formula & case & method & remark & result \\
\hline
amorphous GaZnO_x (Ga/Zn = 1/1) & O atom (bonded to 1 Ga and 2 Zn; 3.13 Å from the defect) at an O vacancy holding one H (charge +1; as H on metal; the missing O was bonded to 1 Ga and 3 Zn; nearest metals Zn at 2.0 Å, Zn at 2.0 Å, Ga at 2.1 Å, Zn at 2.1 Å and Ga at 3.2 Å) & LAK on r2SCAN geometries & such values missed their lab check; a learned potential made the glass & quadrupole coupling C_Q of ¹⁷O 4.22 MHz \\
amorphous InZnO_x (In/Zn = 1/3) & O atom (bonded to 2 In and 2 Zn; 3.83 Å from the defect) at an O vacancy holding two H (charge +2; as one H on metal and a hydroxyl; the missing O was bonded to 3 In and 1 Zn; nearest metals Zn at 1.7 Å, In at 2.0 Å, In at 2.6 Å, In at 3.0 Å and In at 3.6 Å) & LAK on r2SCAN geometries & such values missed their lab check; a learned potential made the glass & quadrupole coupling C_Q of ¹⁷O 2.17 MHz \\
amorphous GaZnO_x (Ga/Zn = 1/5) & O atom (bonded to 5 Zn at 2.00 to 2.31 Å), defect-free, melt-quenched sample 5 & r2SCAN with semicore states & such values missed their lab check; a learned potential made the glass & quadrupole coupling C_Q of ¹⁷O 4.48 MHz \\
amorphous InGaZnO_x (In/Ga/Zn molar ratio 1/1/4) & O atom (bonded to 2 In and 2 Zn at 1.94 to 2.20 Å), defect-free, melt-quenched sample 5 & LAK on r2SCAN geometries & such values missed their lab check; a learned potential made the glass & quadrupole coupling C_Q of ¹⁷O 3.09 MHz \\
amorphous In-Zn oxide (In:Zn = 1:1) & O atom (bonded to 2 In and 2 Zn; 2.96 Å from the defect) at an O vacancy holding one H (charge +1; as H on metal; the missing O was bonded to 2 In and 2 Zn; nearest metals Zn at 1.9 Å, In at 2.1 Å, In at 2.2 Å, Zn at 2.3 Å and Zn at 3.0 Å) & HSE06 on r2SCAN geometries & such values missed their lab check; a learned potential made the glass; the sign means little, as η is near 1 & quadrupole coupling C_Q of ¹⁷O 3.53 MHz \\
amorphous InGaZnO_x (In/Ga/Zn molar ratio 3/1/1) & O atom (bonded to 2 In and 1 Ga; 3.16 Å from the defect) at an O vacancy holding one H (charge +1; as H on metal; the missing O was bonded to 2 In and 2 Zn; nearest metals Zn at 1.9 Å, Zn at 1.9 Å, In at 2.1 Å, In at 2.5 Å and Zn at 3.7 Å) & DFT (r2SCAN) & such values missed their lab check; a learned potential made the glass & quadrupole coupling C_Q of ¹⁷O 3.81 MHz; field-gradient asymmetry η 0.21 \\
amorphous GaZnO_x (Ga/Zn = 5/1) & O atom (bonded to 2 Ga and 1 Zn; 3.55 Å from the defect) at an O vacancy holding one H (charge -1; as H on metal; the missing O was bonded to 3 Ga; nearest metals Ga at 1.5 Å, Ga at 1.5 Å, Ga at 1.8 Å, Ga at 3.3 Å and Ga at 3.5 Å) & DFT (r2SCAN) & such values missed their lab check; a learned potential made the glass; metals trap two of the electrons & quadrupole coupling C_Q of ¹⁷O 6.23 MHz; field-gradient asymmetry η 0.06 \\
amorphous In-Ga oxide (In:Ga = 2:1) & O atom (bonded to 3 In at 2.04 to 2.10 Å), defect-free, quenched sample 8 & LAK on r2SCAN geometries & such values missed their lab check; a learned potential made the glass & quadrupole coupling C_Q of ¹⁷O 4.11 MHz \\
amorphous InGaO_x (In/Ga = 1/5) & O atom (bonded to 1 In and 2 Ga; 3.60 Å from the defect) at an O vacancy (charge +2; the missing O was bonded to 3 Ga; nearest metals Ga at 1.8 Å, Ga at 2.0 Å, Ga at 2.3 Å, Ga at 2.5 Å and Ga at 3.2 Å) & DFT (r2SCAN) & such values missed their lab check; a learned potential made the glass; includes a lasting rearrangement of the glass & quadrupole coupling C_Q of ¹⁷O 6.32 MHz; field-gradient asymmetry η 0.23 \\
amorphous In-Ga-Zn oxide (In:Ga:Zn = 2:3:1) & O atom (bonded to 1 In and 3 Ga; 3.96 Å from the defect) at interstitial H (charge +1; as a hydroxyl; nearest metals Ga at 2.3 Å, Ga at 2.6 Å, In at 2.6 Å, In at 3.0 Å and Ga at 3.0 Å) & LAK on r2SCAN geometries & such values missed their lab check; a learned potential made the glass & quadrupole coupling C_Q of ¹⁷O 2.31 MHz \\
amorphous InGaO_x (In/Ga = 1/1) & O atom (bonded to 1 In and 2 Ga; 3.72 Å from the defect) at interstitial H (charge -1; as a hydroxyl; nearest metals Ga at 2.4 Å, Ga at 2.6 Å, Ga at 2.6 Å, In at 2.7 Å and In at 3.4 Å) & HSE06 on r2SCAN geometries & such values missed their lab check; a learned potential made the glass; metals trap two of the electrons, and in HSE06 such forms are almost never as stable as charge +1 & quadrupole coupling C_Q of ¹⁷O 5.41 MHz \\
amorphous In-Zn oxide (In:Zn = 1:5) & O atom (bonded to 1 In and 2 Zn; to 1 In and 3 Zn without the defect; 2.73 Å from the defect) at an O vacancy holding two H (charge 0; as two H on metals; the missing O was bonded to 4 Zn; nearest metals Zn at 1.7 Å, Zn at 2.0 Å, Zn at 2.1 Å, Zn at 2.6 Å and In at 3.1 Å) & DFT (r2SCAN) & such values missed their lab check; a learned potential made the glass & quadrupole coupling C_Q of ¹⁷O 4.82 MHz; field-gradient asymmetry η 0.63 \\
amorphous InGaZnO_x (In/Ga/Zn molar ratio 2/1/2) & O atom (bonded to 1 Ga and 2 Zn; to 2 Ga and 2 Zn without the defect; 3.56 Å from the defect) at an O vacancy (charge +2; the missing O was bonded to 1 In, 1 Ga and 1 Zn; nearest metals Zn at 2.7 Å, Zn at 2.7 Å, Ga at 2.8 Å, In at 3.1 Å and Ga at 3.6 Å) & HSE06 on r2SCAN geometries & such values missed their lab check; a learned potential made the glass; includes a lasting rearrangement of the glass & quadrupole coupling C_Q of ¹⁷O 4.25 MHz \\
amorphous Ga-Zn oxide (Ga:Zn = 2:1) & O atom (bonded to 2 Ga and 2 Zn; 2.76 Å from the defect) at interstitial H (charge -1; as a hydroxyl; nearest metals Ga at 2.4 Å, Zn at 2.7 Å, Ga at 2.8 Å, Ga at 3.0 Å and Ga at 3.0 Å) & HSE06 on r2SCAN geometries & such values missed their lab check; a learned potential made the glass; metals trap two of the electrons & quadrupole coupling C_Q of ¹⁷O -3.30 MHz \\
amorphous In-Ga-Zn oxide (In:Ga:Zn = 5:1:6) & O atom (bonded to 2 In and 2 Zn; 3.99 Å from the defect) at interstitial H (charge -1; as a hydroxyl; nearest metals Ga at 2.4 Å, In at 2.5 Å, Ga at 2.5 Å, Zn at 2.6 Å and Zn at 2.6 Å) & HSE06 on r2SCAN geometries & such values missed their lab check; a learned potential made the glass; it may ionize in a larger cell; metals trap two of the electrons, and in HSE06 such forms are almost never as stable as charge +1; includes a lasting rearrangement of the glass & quadrupole coupling C_Q of ¹⁷O 3.76 MHz \\
amorphous InZnO_x (In/Zn = 2/1) & O atom (bonded to 4 In at 2.09 to 2.35 Å) (the lower in coupling of 2 such), defect-free, melt-quenched sample 7 & LAK on r2SCAN geometries & such values missed their lab check; a learned potential made the glass & quadrupole coupling C_Q of ¹⁷O -2.25 MHz \\
amorphous In-Ga-Zn oxide (In:Ga:Zn = 1:3:6) & O atom (bonded to 1 Ga and 3 Zn; 3.66 Å from the defect) at interstitial H (charge -1; as a hydroxyl; nearest metals Zn at 2.3 Å, Zn at 2.4 Å, Ga at 2.6 Å, Zn at 2.6 Å and In at 3.0 Å) & DFT (r2SCAN) & such values missed their lab check; a learned potential made the glass; metals trap two of the electrons, and in HSE06 such forms are almost never as stable as charge +1; includes a lasting rearrangement of the glass & quadrupole coupling C_Q of ¹⁷O -3.10 MHz; field-gradient asymmetry η 0.78 \\
amorphous In-Ga-Zn oxide (In:Ga:Zn = 2:1:3) & O atom (bonded to 1 In and 2 Zn at 1.91 to 2.11 Å), defect-free, quenched sample 7 & LAK on r2SCAN geometries & such values missed their lab check; a learned potential made the glass & quadrupole coupling C_Q of ¹⁷O 4.25 MHz \\
amorphous InGaZnO_x (In/Ga/Zn molar ratio 3/1/2) & O atom (bonded to 2 In, 1 Ga and 1 Zn; to 1 In, 1 Ga and 1 Zn without the defect; 3.44 Å from the defect) at an O vacancy with one H 2.1 Å away (charge -1; as H on metal; the missing O was bonded to 3 In; the metals nearest to the vacant site are In at 1.8 Å, In at 2.1 Å, In at 2.5 Å, In at 3.7 Å and In at 3.7 Å) & LAK on r2SCAN geometries & such values missed their lab check; a learned potential made the glass; the structure isn't a minimum in HSE06; it may ionize in a larger cell; metals trap two of the electrons, and in HSE06 such forms are almost never as stable as charge +1 & quadrupole coupling C_Q of ¹⁷O -2.63 MHz \\
amorphous InGaZnO_x (In/Ga/Zn molar ratio 1/4/1) & O atom (bonded to 3 Ga and 1 Zn; 2.60 Å from the defect) at an O vacancy holding two H (charge +2; as one H on metal and a hydroxyl; the missing O was bonded to 1 In, 1 Ga and 1 Zn; nearest metals Ga at 2.0 Å, In at 2.2 Å, Zn at 2.2 Å, Ga at 3.2 Å and Ga at 3.8 Å) & LAK on r2SCAN geometries & such values missed their lab check; a learned potential made the glass & quadrupole coupling C_Q of ¹⁷O -2.21 MHz \\
amorphous InGaO_x (In/Ga = 3/1) & O atom (bonded to 3 In; to 4 In without the defect; 3.06 Å from the defect) at an O vacancy with one H 3.7 Å away (charge -1; as H on metal; the missing O was bonded to 2 In and 1 Ga; the metals nearest to the vacant site are In at 2.0 Å, In at 2.0 Å, In at 3.4 Å, In at 3.4 Å and In at 3.5 Å) & HSE06 on r2SCAN geometries & such values missed their lab check; a learned potential made the glass; metals trap two of the electrons, and in HSE06 such forms are almost never as stable as charge +1 & quadrupole coupling C_Q of ¹⁷O 4.75 MHz \\
non-crystalline InGaZnO4 formed by cooling at 3 kelvin per picosecond & O atom (bonded to 1 In, 2 Ga and 1 Zn; 3.32 Å from the defect) at interstitial H (charge +1; as a hydroxyl; nearest metals Ga at 2.5 Å, In at 2.7 Å, Ga at 2.9 Å, In at 3.1 Å and Zn at 3.1 Å) & LAK on r2SCAN geometries & such values missed their lab check; a learned potential made the glass & quadrupole coupling C_Q of ¹⁷O -1.80 MHz \\
amorphous InGaZnO_x (In/Ga/Zn molar ratio 1/1/2) & O atom (bonded to 2 In, 1 Ga and 1 Zn; 2.81 Å from the defect) at an O vacancy holding one H (charge -1; as H on metal; the missing O was bonded to 1 In, 1 Ga and 1 Zn; nearest metals Ga at 1.7 Å, In at 2.2 Å, Zn at 2.4 Å, Zn at 3.1 Å and Zn at 3.2 Å) & HSE06 on r2SCAN geometries & such values missed their lab check; a learned potential made the glass; it may ionize in a larger cell; metals trap two of the electrons, and in HSE06 such forms are almost never as stable as charge +1 & quadrupole coupling C_Q of ¹⁷O -1.81 MHz \\
amorphous InGaO_x (In/Ga = 1/2) & O atom (bonded to 1 In and 2 Ga; 3.06 Å from the defect) at an O vacancy holding two H (charge +2; as one H on metal and a hydroxyl; the missing O was bonded to 2 In and 1 Ga; nearest metals Ga at 1.9 Å, In at 2.7 Å, Ga at 3.0 Å, Ga at 3.2 Å and In at 3.4 Å) & HSE06 on r2SCAN geometries & such values missed their lab check; a learned potential made the glass & quadrupole coupling C_Q of ¹⁷O 4.85 MHz \\
amorphous In-Zn oxide (In:Zn = 1:2) & O atom (bonded to 2 In and 2 Zn; 3.64 Å from the defect) at interstitial H (charge -1; as H on metal; nearest metals Zn at 1.6 Å, Zn at 1.7 Å, In at 2.8 Å, Zn at 2.8 Å and Zn at 3.3 Å) & DFT (r2SCAN) & such values missed their lab check; a learned potential made the glass; usually not the lowest form at this charge & quadrupole coupling C_Q of ¹⁷O -1.74 MHz; field-gradient asymmetry η 0.28 \\
amorphous GaZnO_x (Ga/Zn = 1/2) & O atom (bonded to 2 Ga and 1 Zn; 3.29 Å from the defect) at an O vacancy (charge +2; the missing O was bonded to 1 Ga and 3 Zn; nearest metals Zn at 2.3 Å, Zn at 2.8 Å, Zn at 3.3 Å, Zn at 3.3 Å and Zn at 3.6 Å) & HSE06 on r2SCAN geometries & such values missed their lab check; a learned potential made the glass; includes a lasting rearrangement of the glass & quadrupole coupling C_Q of ¹⁷O 4.39 MHz \\
amorphous InGaZnO_x (In/Ga/Zn molar ratio 5/1/3) & O atom (bonded to 2 In and 1 Zn; 2.82 Å from the defect) at an O vacancy (charge +2; the missing O was bonded to 2 In and 2 Zn; nearest metals Zn at 2.4 Å, In at 2.6 Å, Zn at 2.6 Å, In at 2.7 Å and In at 3.3 Å) & HSE06 on r2SCAN geometries & such values missed their lab check; a learned potential made the glass; includes a lasting rearrangement of the glass & quadrupole coupling C_Q of ¹⁷O 6.34 MHz \\
amorphous InZnO_x (In/Zn = 5/1) & O atom (bonded to 2 In and 2 Zn at 1.97 to 2.21 Å), defect-free, melt-quenched sample 5 & r2SCAN with semicore states & such values missed their lab check; a learned potential made the glass & quadrupole coupling C_Q of ¹⁷O 1.76 MHz \\
In2O3 in the amorphous state & O atom (bonded to 3 In; 2.75 Å from the defect) at an O vacancy holding two H (charge +2; as one H on metal and a hydroxyl; the missing O was bonded to 4 In; nearest metals In at 2.1 Å, In at 2.1 Å, In at 2.4 Å, In at 2.6 Å and In at 3.5 Å) & DFT (r2SCAN) & such values missed their lab check; a learned potential made the glass & quadrupole coupling C_Q of ¹⁷O 4.90 MHz; field-gradient asymmetry η 0.64 \\
amorphous InGaZnO_x (In/Ga/Zn molar ratio 1/3/2) & O atom (bonded to 2 Ga and 2 Zn; 3.32 Å from the defect) at an O vacancy (charge +2; the missing O was bonded to 1 In, 1 Ga and 2 Zn; nearest metals Ga at 2.0 Å, Zn at 2.1 Å, Zn at 2.5 Å, In at 2.7 Å and Ga at 3.5 Å) & DFT (r2SCAN) & such values missed their lab check; a learned potential made the glass; includes a lasting rearrangement of the glass & quadrupole coupling C_Q of ¹⁷O 2.34 MHz; field-gradient asymmetry η 0.35 \\
amorphous InGaZnO_x (In/Ga/Zn molar ratio 1/2/1) & O atom (bonded to 1 In and 2 Ga; 3.56 Å from the defect) (the higher in coupling of 2 such) at an O vacancy holding two H (charge +2; as one H on metal and a hydroxyl; the missing O was bonded to 1 In, 1 Ga and 1 Zn; nearest metals Zn at 1.9 Å, Ga at 2.1 Å, In at 2.9 Å, Ga at 3.3 Å and Ga at 3.3 Å) & DFT (r2SCAN) & such values missed their lab check; a learned potential made the glass & quadrupole coupling C_Q of ¹⁷O 5.12 MHz; field-gradient asymmetry η 0.65 \\
Ga2O3 in the amorphous state & O atom (bonded to 3 Ga at 1.86 to 2.03 Å), defect-free, melt-quenched sample 8 & LAK on r2SCAN geometries & such values missed their lab check; a learned potential made the glass & quadrupole coupling C_Q of ¹⁷O 4.89 MHz \\